DFT results

DD-RSH-CAM run on hexagonal GeO2, Se_O center finished: zero-phonon energy for electron capture at a centre of charge +1 = 4.73 eV, Franck–Condon shift for electron capture at charge +1 = 1.03 eV, avg. phonon energy (e⁻ capture at q = +1) = 64 meV, lower bound on the HR factor for electron capture at charge +1 = 16.0, classical electron capture barrier ΔEb (initial charge +1) = 3.34 eV, emission maximum assuming radiative electron capture by a center of charge +1 = 3.70 eV
HSE run on ordered Ga0.875Al0.125As [F-43m], Ni_Al center, chemically ordered alloy (remark: this method missed its lab check on levels) finished: zero-phonon energy for electron capture at a centre of charge 0 = 1.23 eV
DD-RSH-CAM run on ordered ZnSe0.25S0.75 [P-43m], Te_S center, chemically ordered alloy (remark: a charge may not be stable; not converged with the cell's size) finished: zero-phonon energy for electron capture at a centre of charge +1 = 3.35 eV, Franck–Condon shift for electron capture at charge +1 = 0.48 eV, avg. phonon energy (e⁻ capture at q = +1) = 23 meV, lower bound on the HR factor for electron capture at charge +1 = 20.7, classical electron capture barrier ΔEb (initial charge +1) = 4.29 eV, emission maximum assuming radiative electron capture by a center of charge +1 = 2.87 eV
HSE run on C-type La2O3, W_La center, Wyckoff 24d, CN = 6 (O), d_avg = 2.45 Å (remark: a charge may not be stable) finished: ZPL energy for hole capture by the +2 charge state = 3.27 eV, Franck-Condon shift dFC for capture of a hole by a center of charge +2 = 1.13 eV, mean phonon energy ħω for hole capture at q = +2 = 72 meV, lower limit of the Huang-Rhys parameter for hole capture at q = +2 = 15.7, classical barrier for nonradiative hole capture in charge state +2 = 1.00 eV, Eem (radiative h⁺ capture, initial charge +2) = 2.13 eV
DD-RSH-CAM run on ordered In0.25Al0.75P [P-43m], Zr_In center, chemically ordered alloy (remark: this method missed its lab check on levels) finished: ZPL energy for hole capture by the 0 charge state = 1.80 eV, Franck-Condon shift dFC for capture of a hole by a center of charge 0 = 0.14 eV, mean phonon energy ħω for hole capture at q = 0 = 45 meV, lower limit of the Huang-Rhys parameter for hole capture at q = 0 = 3.2, classical barrier for nonradiative hole capture in charge state 0 = 4.81 eV, Eem (radiative h⁺ capture, initial charge 0) = 1.66 eV
HSE run on ordered PbZr0.5Ti0.5O3 [R3m], Cr_Pb center, substitutional site 3a, coordination number 9 with O ligands, mean bond length at the site 2.77 Å (remark: a lower state may be missing; this method missed its lab check on levels) finished: zero-phonon energy for electron capture at a centre of charge +1 = 2.05 eV, Franck–Condon shift for electron capture at charge +1 = 1.97 eV, avg. phonon energy (e⁻ capture at q = +1) = 46 meV, classical electron capture barrier ΔEb (initial charge +1) = 0.00 eV
DD-RSH-CAM run on tetragonal TiPbO3 [P4mm], Pd_i center (remark: a lower state may be missing; this method missed its lab check on levels) finished: ZPL energy for hole capture by the +1 charge state = 2.29 eV, Franck-Condon shift dFC for capture of a hole by a center of charge +1 = 1.25 eV, mean phonon energy ħω for hole capture at q = +1 = 63 meV, lower limit of the Huang-Rhys parameter for hole capture at q = +1 = 19.9, classical barrier for nonradiative hole capture in charge state +1 = 0.22 eV, Eem (radiative h⁺ capture, initial charge +1) = 1.04 eV
r2SCAN+rVV10 with HSE06 band edges run on ordered GeSe0.75S0.25 [P-1], O_i center, chemically ordered alloy (remark: a lower state may be missing) finished: zero-phonon energy for electron capture at a centre of charge -1 = 0.83 eV, Franck–Condon shift for electron capture at charge -1 = 0.55 eV, classical electron capture barrier ΔEb (initial charge -1) = 0.03 eV
HSE run on ordered In0.25Al0.75As [P-43m], Pt_i center, chemically ordered alloy (remark: a lower state may be missing; this method missed its lab check on levels) finished: zero-phonon energy for electron capture at a centre of charge +1 = 1.74 eV, Franck–Condon shift for electron capture at charge +1 = 0.42 eV, avg. phonon energy (e⁻ capture at q = +1) = 23 meV, lower bound on the HR factor for electron capture at charge +1 = 18.4, classical electron capture barrier ΔEb (initial charge +1) = 1.04 eV, emission maximum assuming radiative electron capture by a center of charge +1 = 1.32 eV
r2SCAN with HSE06 band edges run on ordered In0.125Al0.875N [Cm], Au_In center, chemically ordered alloy finished: zero-phonon energy for electron capture at a centre of charge 0 = 2.31 eV, Franck–Condon shift for electron capture at charge 0 = 0.51 eV, avg. phonon energy (e⁻ capture at q = 0) = 68 meV, classical electron capture barrier ΔEb (initial charge 0) = 1.57 eV, full width at half maximum of the emission band at 300 K for electron capture at charge 0 = 0.47 eV
HSE run on ordered Ga0.125Al0.875N [Cm], vanadium on the Al site, ordered-alloy cell, site 4b, N coordination number 4, mean interatomic distance to these N atoms 1.89 Å (remark: this method missed its lab check on levels) finished: zero-phonon energy for electron capture at a centre of charge +1 = 2.97 eV, Franck–Condon shift for electron capture at charge +1 = 0.80 eV, avg. phonon energy (e⁻ capture at q = +1) = 94 meV, lower bound on the HR factor for electron capture at charge +1 = 8.5, classical electron capture barrier ΔEb (initial charge +1) = 1.49 eV, emission maximum assuming radiative electron capture by a center of charge +1 = 2.18 eV
HSE run on rhombohedral MoS2, Pb_Mo center finished: ZPL energy for hole capture by the -2 charge state = 0.72 eV, Franck-Condon shift dFC for capture of a hole by a center of charge -2 = 0.04 eV, Eem (radiative h⁺ capture, initial charge -2) = 0.68 eV, emission bandwidth at 300 K for hole capture by a center of charge -2 = 0.11 eV